DFT results

With SCAN, we obtain for tetragonal ordered AlAs0.5Sb0.5 (space group P-4m2, no. 115) a B_0 of 65 GPa. With MACE-MPA-0+D3(BJ) (machine-learned potential), we obtain for rhombohedral YTlSe3 (space group R3m, no. 160) a B_0 of 37 GPa. Calculations on tetragonal Sc6InAgZn4 (space group I4/mmm, no. 139) with MACE-MPA-0 (machine-learned potential) yield a B_0 of 64 GPa. Calculations on hexagonal Sc2TiB6 (space group P6/mmm, no. 191) with GGA-PBEsol yield a B_0 of 220 GPa. With GGA-PBEsol, we obtain for orthorhombic Hf2ZnGa5 (space group Cmmm, no. 65) a B_0 of 113 GPa. With Stillinger-Weber (force field), we obtain for CdZn2Te3 (space group C2221) a B_0 of 50 GPa. Calculations on hexagonal Nb2PtAl3 (space group P6_3/mmc, no. 194) with PET-OMat-S (machine-learned potential) yield a B_0 of 158 GPa. With PET-OMAD-S (machine-learned potential), we obtain for rhombohedral Ca2AuP (space group R3m, no. 160) a B_0 of 41 GPa. With PET-OMAD-S (machine-learned potential), we obtain for trigonal Ta4Ti2C3 (space group P3m1, no. 156) a B_0 of 196 GPa. Calculations on orthorhombic Mg2LaYPd2Si4 (space group C222, no. 21) with GGA-PBEsol yield a B_0 of 105 GPa. With AM05, we obtain for trigonal Ag2TiF6 (space group P-31m, no. 162) (remark: doubtful: the cell is unstable against strain in DFT) a B_0 of 62 GPa. With rVV10, we obtain for SnIn2Se4 (space group R-3m) a B_0 of 39 GPa. Calculations on tetragonal CrPt2Pd (space group P4/mmm, no. 123) with MACE-MPA-0 (machine-learned potential) yield a B_0 of 217 GPa. With GGA-PBEsol, we obtain for tetragonal SrFe2C2 (space group I4/mmm, no. 139) a B_0 of 135 GPa. With rVV10, we obtain for orthorhombic Sn4N4At3Br (space group Fmm2, no. 42) a B_0 of 40 GPa. Calculations on Zr4AlSiN2 (space group P-6m2) with PET-MAD-S 1.6 (machine-learned potential) yield a B_0 of 141 GPa. Calculations on monoclinic LiTeO3F (space group C2/m, no. 12) with rVV10 yield a B_0 of 22 GPa. Calculations on monoclinic Rb2LiTlI4 (space group P2/m, no. 10) with SevenNet-0+D3(BJ) (machine-learned potential) yield a B_0 of 11 GPa. Calculations on hexagonal Mg3ZnGa2Al3 (space group P-62m, no. 189) with HSE yield a B_0 of 63 GPa. With GGA-PBEsol, we obtain for monoclinic Sc3BiAs4O16 (space group P2, no. 3) a B_0 of 145 GPa. Calculations on tetragonal LaRhZnGe2 (space group I-4m2, no. 119) with GGA-PBEsol yield a B_0 of 113 GPa. Calculations on monoclinic Y4BiP2Se (space group P2/m, no. 10) with MACE-MPA-0 (machine-learned potential) yield a B_0 of 75 GPa. With PET-OMAD-S (machine-learned potential), we obtain for CsBaAs (space group P4/nmm) a B_0 of 14 GPa. With vdW-DF2, we obtain for hexagonal RbCuS (space group P6_3/mmc, no. 194) a B_0 of 35 GPa. Calculations on Ni4AgAl5 (space group P4/mmm) with GGA-PBEsol yield a B_0 of 154 GPa. With GGA-PBEsol, we obtain for trigonal Ag2B (space group P-3m1, no. 164) a B_0 of 133 GPa. With rVV10, we obtain for Bi2Sb2SeSTe4 (space group P2/m) a B_0 of 34 GPa. Calculations on Zr2Co2NiPd (space group C2/m) with GGA-PBEsol yield a B_0 of 195 GPa. Calculations on LaLuS2 (space group R-3m) with SevenNet-l3i5 (machine-learned potential) yield a B_0 of 101 GPa. With MACE-MPA-0 (machine-learned potential), we obtain for AuSi2P3 (space group Imm2) a B_0 of 89 GPa. With GGA-PBEsol, we obtain for hexagonal Hf4ZnGeC2 (space group P-6m2, no. 187) a B_0 of 147 GPa. With SevenNet-0 (machine-learned potential), we obtain for trigonal LaAu2InO4 (space group P-3m1, no. 164) a B_0 of 89 GPa.